{"compound": "Sc3Ni2Si4", "space_group": "No. 62", "system": "(101) face, outermost layer Ni, subsurface Si", "method": "r2SCAN", "WF [eV]": 4.35}
{"compound": "ZnInGaO4", "space_group": "No. 160", "system": "As_O defect, site at 0 0 0.36, multiplicity 3, Wyckoff letter a", "method": "HSE06", "remark": "further charges may be stable", "emission FWHM at 300 K for hole capture in charge state -1 [eV]": 0.51}
{"compound": "Y5Al3C4", "space_group": "P4/mbm", "system": "(110) surface, ending in half a plane of Al over Al", "method": "r2SCAN", "WF [eV]": 3.59}
{"compound": "LaAgOTe", "space_group": "No. 129", "system": "N_O defect", "method": "r2SCAN with HSE06 band edges", "charge-state transition level (0/−) referenced to the VBM [eV]": 0.03, "charge-state transition level (0/−) under the CBM [eV]": 2.37}
{"compound": "CuAu-ordered Ga0.5Al0.5As", "space_group": "No. 115", "system": "(112) face, outermost layer GaAlAs2, subsurface GaAlAs2, from the bulk band edges", "method": "r2SCAN", "E_vac − E_CBM [eV]": 3.91}
{"compound": "AsP3", "space_group": "No. 8", "method": "r2SCAN+rVV10", "layer strain upon isolation from the bulk [%]": -0.3, "interlayer distance in the bulk crystal [Å]": 4.65, "shortest interlayer contact [Å]": 3.83}
{"compound": "TaW", "space_group": "No. 65", "system": "(110) face, outermost layer Ta, subsurface W", "method": "r2SCAN", "WF [eV]": 3.83}
{"compound": "Ba2YbReO6", "space_group": "Fm-3m", "method": "r2SCAN", "atomic volume [Å3/atom]": 14.5}
{"compound": "BaSe2", "space_group": "No. 15", "system": "(111) face, outermost layer Se, subsurface Ba, Se and Se, from the bulk band edges", "method": "r2SCAN+rVV10", "E_vac − E_VBM [eV]": 4.72}
{"compound": "PdO2", "space_group": "P42/mnm", "system": "(101) surface, ending in O over Pd", "method": "r2SCAN", "directionally averaged tensile surface stress [N/m]": 2.8}
{"compound": "Sc5Te4", "space_group": "No. 87", "system": "(100) face, outermost layer Te, subsurface Sc", "method": "r2SCAN+rVV10", "local moment on the scandium atoms nearest the surface [Bohr magnetons]": 0.41}
{"compound": "CsHg5Cl11", "space_group": "No. 12", "system": "(110) face, outermost layer Cl, subsurface HgCl, from the bulk band edges", "method": "r2SCAN+rVV10", "E_vac − E_CBM [eV]": 4.50}